Computed values

Sr3Ga2As4 (space group C2/c), (110) surface, ending in half a plane of Sr over As by r2SCAN+rVV10 => vertical relaxation of surface strontium (negative towards the centre of the slab) -0.21 Å
ZrPd (space group Cmcm), (001) slab, ZrPd termination above ZrPd by r²SCAN => vertical relaxation of surface zirconium (negative towards the centre of the slab) -0.12 Å, vertical relaxation of surface palladium (negative towards the centre of the slab) -0.07 Å
La9Al3O2 (space group P-3m1), (10-10) slab, half a layer of LaAl termination above 2 La by r²SCAN => vertical relaxation of surface aluminum (negative towards the centre of the slab) -0.47 Å, vertical relaxation of surface lanthanum (negative towards the centre of the slab) -0.17 Å
Ca6GaN5 (space group P63/mcm), (10-12) slab, Ca termination above N, Ca and CaN by r²SCAN => vertical relaxation of surface calcium (negative towards the centre of the slab) -0.07 Å
BaMo2O2(P2O7)2 (space group P21/c), (010) slab, half a layer of O termination above half a layer of O, MoP, O, O, O, O, P, O, O, Ba, O, O, P, O, O, O, O, MoP, 2 O, 2 O and MoP by r2SCAN+U => vertical relaxation of surface oxygen (negative towards the centre of the slab) 0.34 Å
Mg2Ni3P (space group R-3m), (01-12) surface, ending in half a plane of NiP over Mg by r²SCAN => vertical relaxation of surface nickel (negative towards the centre of the slab) -0.10 Å, vertical relaxation of surface phosphorus (negative towards the centre of the slab) -0.17 Å
CsLuCdTe3 (space group Cmcm), (011) slab, Cd termination above Te by r2SCAN+rVV10 => vertical relaxation of surface cadmium (negative towards the centre of the slab) -0.26 Å
A15 Ta3Au, (211) slab, Ta termination above TaAu by r²SCAN => vertical relaxation of surface tantalum (negative towards the centre of the slab) -0.28 Å
NiAs-type magnesium telluride, (11-24) slab, MgTe termination above MgTe by r2SCAN+rVV10 => vertical relaxation of surface magnesium (negative towards the centre of the slab) -0.31 Å, vertical relaxation of surface tellurium (negative towards the centre of the slab) 0.13 Å
Bi3GaS6 (space group Cmc21), (130) surface, ending in S over BiS by r2SCAN+rVV10 => vertical relaxation of surface sulfur (negative towards the centre of the slab) 0.15 Å
Ca3C3Cl2 (space group Cmcm), (010) slab, half a layer of Cl termination above Cl by r²SCAN => vertical relaxation of surface chlorine (negative towards the centre of the slab) -0.28 Å
CuZr2S4 (space group Fd-3m), (110) surface, ending in half a plane of ZrS2 over CuZrS2 by r²SCAN => vertical relaxation of surface zirconium (negative towards the centre of the slab) -0.39 Å